DFT results

HfSe8Sn2Zr, two-dimensional crystal
functional: PET-MAD-S 1.6 (machine-learned potential)
mixing enthalpy ΔH_mix with respect to HfSnSe4 and ZrSnSe4 in the same 2D structure: -0.665 meV per atom